First-principles data

r²SCAN run on skutterudite Co2Ge3Te3 finished: formation energy = -0.1 eV per atom
HSE06 run on BaMg2Br6 in P-31m finished: theoretical band gap = 5.6 eV
HSE06 run on monoclinic Cs2NaP7 in Cc, #9 finished: theoretical least direct gap = 2.75 eV
r²SCAN run on orthorhombic MoBeP in Pnma, #62 finished: theoretical band gap = 0.0 eV
r2SCAN+U+rVV10 run on trigonal CsVMoCl6 in P3m1, #156 finished: largest atomic moment = 2.41 μB, magnetisation = 0.00 T
r²SCAN run on double perovskite Ba2ScTaO6 finished: shear modulus = 102.9 GPa, Young's modulus = 255 GPa
PBE, from the elastic constants run on hexagonal Li5Lu2B2 in P-6m2, #187 finished: longitudinal sound speed of a polycrystal = 3.82 km/s, shear sound speed of a polycrystal = 2.25 km/s, Debye temperature from the elastic constants = 245 K
r2SCAN+rVV10 run on hexagonal NaNb3Se6 in P-62m, #189 finished: volume = 24 Å³ per atom
r2SCAN+rVV10 run on K2PbF6 in P21/c finished: volume = 17 Å³ per atom
PBE run on Ba2Mn2Sb2O in P63/mmc finished: largest atomic moment = 3.41 μB, magnetisation = 0.00 T, lead of parallel spins over the best other order = -182 meV per magnetic atom
PBE run on cubic Pd3O4 in Pm-3n, #223 finished: density = 7.17 g/cm³, energy above competing phases = 58 meV/atom, cohesive energy = 3.73 eV/atom, states at Fermi level = 1.07 per eV per atom
r2SCAN+U run on Fe6O5Cl8 in Cm finished: largest atomic moment = 3.89 μB, magnetisation = 0.00 T, lead of parallel spins over the best other order = -147.3 meV per magnetic atom
r2SCAN+U+rVV10 run on orthorhombic VOI2 in Imm2, #44 finished: volume = 26 Å³ per atom
HSE06, on r2SCAN+rVV10's cells run on hexagonal ordered K0.5Na0.5Se0.5S0.5 in P63mc, #186 finished: HSE06 gap's slope with pressure = 3.0 meV per GPa
r²SCAN run on trigonal MgZn2N2 in P-3m1, #164 finished: volume = 11 Å³ per atom
PBE run on orthorhombic PrRh2B2 in Fddd, #70 finished: shear modulus = 44.7 GPa, Young's modulus = 123 GPa
r2SCAN+D4 run on tetragonal ordered Au2Se0.5S0.5 in P4mm, #99 finished: volume = 24 Å³ per atom
r²SCAN run on orthorhombic Ba2(BO3)(NO3) in Pmm2, #25 finished: net magnetic moment = 0.0 μB per atom
r²SCAN run on trigonal TaNiPt in P3112, #151 finished: density = 16.60 g/cm³, energy above competing phases = 45 meV/atom, cohesive energy = 6.64 eV/atom, states at Fermi level = 0.50 per eV per atom
r2SCAN+U run on orthorhombic Rb5Mn6F17 in Immm, #71 finished: theoretical least direct gap = 3.71 eV
r²SCAN run on monoclinic Mn4Ni4SnAs3 in Pm, #6 finished: net magnetic moment = 1.3 μB per atom
r²SCAN run on Heusler Ru2TiSn in Fm-3m, #225 finished: density = 10.01 g/cm³, energy above competing phases = -135 meV/atom, cohesive energy = 5.76 eV/atom
r²SCAN run on cubic Ba2NiIrO6 in Fm-3m, #225 finished: gain of a non-collinear order over the lowest collinear one = 2.6 meV per magnetic atom, gain of a non-collinear order with the crystal held = 3.3 meV per magnetic atom, gain of the lowest order found, collinear or not, over the try's own = 2.6 meV per magnetic atom, lead of the lowest order, collinear or not, over parallel spins = 3 meV per magnetic atom
r2SCAN+D4 run on trigonal RhTeI in P3m1, #156 finished: formation energy = -0.4 eV per atom
HSE06 run on monoclinic SrCaSiO4 in P21/c, #14 finished: theoretical band gap = 6.2 eV
r2SCAN+rVV10 run on TiAsS in Immm finished: density = 5.15 g/cm³, energy above competing phases = 44 meV/atom, cohesive energy = 4.81 eV/atom, states at Fermi level = 0.15 per eV per atom
r²SCAN run on Ba3SnSiS7 in P63 finished: formation energy = -1.6 eV per atom
r2SCAN+rVV10 run on tetragonal Cs2CuHgCl6 in P42/mnm, #136 finished: spin polarisation of a current along its best direction = 0.0 %, largest altermagnetic splitting = 0.00 eV, mean altermagnetic splitting = 0.000 eV, lead of the best altermagnetic order over the best other = -5.3 meV per magnetic atom
r2SCAN+U run on monoclinic CoSiF6 in C2/m, #12 finished: net magnetic moment = 0.0 μB per atom
r2SCAN+U run on K2CoPdF6 in P21/c finished: formation energy = -2.4 eV per atom
r2SCAN+rVV10 run on rhombohedral Rb3Au3Sb2 in R-3m, #166 finished: formation energy = -0.5 eV per atom
r²SCAN run on rhombohedral LiCuO2 in R-3m, #166 finished: net magnetic moment = 0.0 μB per atom